Calculated properties

When C2IrY [Amm2] is calculated with r2SCAN, the C–C nearest-neighbor distance is 1.36 Å, the Ir–C nearest-neighbor distance is 2.06 Å and the Y–C nearest-neighbor distance is 2.70 Å. We ran r²SCAN+rVV10 on C8H4Cu3N7 [C2/c] and found that its C–H nearest-neighbor distance is 1.08 Å, its C–N nearest-neighbor distance is 1.18 Å, its N–N nearest-neighbor distance is 1.32 Å, its C–C nearest-neighbor distance is 1.38 Å, its Cu–C nearest-neighbor distance is 1.92 Å and its Cu–N nearest-neighbor distance is 1.94 Å. When B4FeW3 [Pmm2] is calculated with r2SCAN, the B–B nearest-neighbor distance is 1.84 Å, the Fe–B nearest-neighbor distance is 2.23 Å and the W–B nearest-neighbor distance is 2.28 Å. When Br7Cs2Fe2 [Cm] is calculated with r²SCAN+U+rVV10, the Fe–Br nearest-neighbor distance is 2.35 Å and the Cs–Br nearest-neighbor distance is 3.66 Å. When YTaON2 [Pnma] is calculated with r2SCAN, the Ta–N nearest-neighbor distance is 2.05 Å, the Ta–O nearest-neighbor distance is 2.06 Å and the Y–O nearest-neighbor distance is 2.31 Å. When Ga4Bi3As [R3m] is calculated with r²SCAN+rVV10, the Ga–As nearest-neighbor distance is 2.45 Å and the Ga–Bi nearest-neighbor distance is 2.69 Å. When InMnPdRh [I-4m2] is calculated with r2SCAN, the Mn–Pd nearest-neighbor distance is 2.74 Å, the Mn–Rh nearest-neighbor distance is 2.74 Å and the Rh–In nearest-neighbor distance is 2.74 Å. When Pu2Te4O11Cl2 [P-1] is calculated with r²SCAN+U, the Te–O nearest-neighbor distance is 1.84 Å, the Pu–O nearest-neighbor distance is 2.15 Å and the Te–Cl nearest-neighbor distance is 2.79 Å. When Cd2I7Tl3 [Pbam] is calculated with r²SCAN+rVV10, the Cd–I nearest-neighbor distance is 2.78 Å and the Tl–I nearest-neighbor distance is 3.48 Å. We ran r2SCAN on AgLaZr2 [P4mm] and found that its Zr–Ag nearest-neighbor distance is 2.97 Å, its Zr–Zr nearest-neighbor distance is 3.12 Å and its La–La nearest-neighbor distance is 3.33 Å. We ran r2SCAN on FeGe2Hf [P4/nmm] and found that its Fe–Ge nearest-neighbor distance is 2.50 Å, its Ge–Ge nearest-neighbor distance is 2.63 Å and its Hf–Ge nearest-neighbor distance is 2.77 Å. We ran r²SCAN+U+rVV10 on Br8CsNaV2 [R-3] and found that its V–Br nearest-neighbor distance is 2.37 Å, its Na–Br nearest-neighbor distance is 2.94 Å and its Cs–Br nearest-neighbor distance is 3.82 Å. When Rh6TiW [P-6m2] is calculated with r2SCAN, the Rh–Rh nearest-neighbor distance is 2.68 Å, the W–Rh nearest-neighbor distance is 2.69 Å and the Ti–Rh nearest-neighbor distance is 2.70 Å. We ran r2SCAN on Cr2Ni3Rh3 [Pmmm] and found that its Ni–Ni nearest-neighbor distance is 2.56 Å, its Cr–Rh nearest-neighbor distance is 2.57 Å and its Ni–Rh nearest-neighbor distance is 2.58 Å. We ran r2SCAN on Ce2CoSi3 [P6/mmm] and found that its Co–Si nearest-neighbor distance is 2.26 Å and its Ce–Si nearest-neighbor distance is 3.11 Å. When InSc6Zr3 [P21/m] is calculated with r2SCAN, the Sc–Zr nearest-neighbor distance is 2.87 Å, the Sc–In nearest-neighbor distance is 3.04 Å and the Sc–Sc nearest-neighbor distance is 3.13 Å.